Computed values

| Compound | Case | Method | Remark | Result |
|---|---|---|---|---|
| amorphous HfO₂ with 6.7 F atoms/nm² | band of the antisymmetric Hf-F stretch of F bonded to two Hf (mixed with the skeletal bend at Hf bonded to five F and O; one mode per cell), 1.2 nm² cell | GGA-PBEsol | not checked against measurements; one small patch, and a learned potential made the glass | infrared intensity (per cell, field normal to the surface) 2.5 km/mol |
| clean Ru(0001) surface | band of the antisymmetric C-H stretch of CH3 bonded to N (the higher in wavenumber of 2 such; 7 modes per cell) at the reacting site after the step Hf(NMe2)4 → Hf(NMe2)3* + NMe2*, 1.0 nm² cell | rev-vdW-DF2 | not checked against measurements; the product may have lower forms | infrared intensity (per cell, field normal to the surface) 31 km/mol |
| α-cristobalite SiO2(101) with 4.9 single silanols per nm² | band of the rock of CH3 bonded to N (mixed with the antisymmetric N-C stretch of CH3 bonded to N; the 4th highest in wavenumber of 4 such; one mode per cell) at the reacting site after the step O-H* + SiMe2(NMe2)2 → O-SiMe2(NMe2)* + HNMe2, 1.6 nm² cell | GGA-PBEsol | not checked against measurements; the product may have lower forms; rough, from few k-points | infrared intensity (per cell, summed over both in-plane directions) 2.3 km/mol |
| otherwise H-terminated Ge(001)-2×1 | band of the bend of GeH bonded to two Ge (the lower in wavenumber of 2 such; one mode per cell) at the reacting site after the step GeH3* → GeH* + H2(g) (at the two atoms of one dimer (Ge-GeH3 and Ge-H)), 2.6 nm² cell | r²SCAN+rVV10 | not checked against measurements; this method's intensities are noisy on Si and Ge, and weak ones by twofold or more; the product may have lower forms | infrared intensity (per cell, field normal to the surface) 0.0 km/mol |
| clean Si0.75Ge0.25(001)-2×1 | band of the rock of GeH3 bonded to Si (mixed with the motion of the slab's own bonds; 2 modes per cell) at the reacting site after the step GeH4(g) → GeH3* + H* (at the two atoms of one dimer (bare Si and bare Si)), 2.4 nm² cell | GGA-PBEsol | not checked against measurements; the product may have lower forms; rough, from few k-points | infrared intensity (per cell, summed over both in-plane directions) 41 km/mol |
| a-Si₂N₂O with NH₂, OH and NH surface densities of 1.7, 3.4 and 3.4 nm⁻² | band of the antisymmetric N-H stretch of NH2 bonded to Si (2 modes per cell), 1.2 nm² cell | GGA-PBEsol | not checked against measurements; one small patch, and a learned potential made the glass | infrared intensity (per cell, field normal to the surface) 11 km/mol |
| clean Si(111)-2×2 with adatoms | band of the symmetric B-H stretch of BH3 bonded to Si (one mode per cell) at the reacting site after the step B2H6(g) → BH3* + BH3(g) (at an adatom and the nearest rest atom (bare Si and bare Si)), 1.5 nm² cell | rev-vdW-DF2 | not checked against measurements; the product may have lower forms | infrared intensity (per cell, field normal to the surface) 16 km/mol |
| β-Si₃N₄(0001) with 6.0 NH₂/nm² and 6.0 NH/nm² | band of the antisymmetric deformation of CH3 bonded to O (6 modes per cell) at the reacting site after the step N-H* + Hf(OMe)4 → N-Hf(OMe)3* + MeOH, 1.5 nm² cell | GGA-PBEsol | not checked against measurements; the product may have lower forms; rough, from few k-points | infrared intensity (per cell, summed over both in-plane directions) 23 km/mol |
| La₂O₃(0001) (hexagonal, hydroxylated, 10.0 OH/nm²) | band of the bend of OH bonded to two La (the higher in wavenumber of 2 such; one mode per cell), 1.2 nm² cell | GGA-PBEsol | not checked against measurements; one of several forms of this termination | infrared intensity (per cell, field normal to the surface) 1.3 km/mol |
| bare AlN(10-10) | band of the antisymmetric Al-N stretch of N bonded to two Al and Mo (mixed with the skeletal bend at Mo bonded to Cl, N and two O; one mode per cell) at the reacting site after the step MoO2Cl2 → MoO2Cl* + Cl*, 0.9 nm² cell | GGA-PBEsol | not checked against measurements; the product may have lower forms | infrared intensity (per cell, field normal to the surface) 0.0 km/mol |
| α-Al₂O₃(0001) (hydroxylated, bridging OH: 15.3 nm⁻²) | band of the Al-O stretch of OH bonded to two Al (the lower in wavenumber of 2 such; 2 modes per cell) at the reacting site after the step O-H* + MoOCl4 → O-MoOCl3* + HCl, 1.4 nm² cell | GGA-PBEsol | not checked against measurements; the product may have lower forms; less sure, as it couples to atoms that were held; rough, from few k-points | infrared intensity (per cell, summed over both in-plane directions) 350 km/mol |
| hydroxyl-terminated wurtzite-type ZnO(101̄0) with 3.0 terminal and 3.0 bridged OH per nm² plus 3.0 coadsorbed H₂O per nm² | band of the scissor of OH2 bonded to Zn (4 modes per cell), 1.3 nm² cell | GGA-PBEsol | not checked against measurements | infrared intensity (per cell, field normal to the surface) 3.1 km/mol |
| hydroxylated m-ZrO₂(1̄11) with 4.5 bridging OH/nm² | band of the rock of CH3 bonded to Si (mixed with the antisymmetric Si-C stretch of CH3 bonded to Si; the 3rd highest in wavenumber of 3 such; 2 modes per cell) at the reacting site after the step O-H* + SiMe3(NMe2) → O-SiMe3* + HNMe2, 1.3 nm² cell | rev-vdW-DF2 | not checked against measurements; the product may have lower forms | infrared intensity (per cell, field normal to the surface) 0.1 km/mol |
| H-covered In0.5Ga0.5P(001)-2×2 | band of the bend of PH bonded to Ga, In and P (the higher in wavenumber of 2 such; one mode per cell) at the reacting site before the step PH3(g) + H* → PH2* + H2(g) (at a surface P atom; with one H on each dimer), 1.3 nm² cell | GGA-PBEsol | not checked against measurements; rough, from few k-points | infrared intensity (per cell, summed over both in-plane directions) 110 km/mol |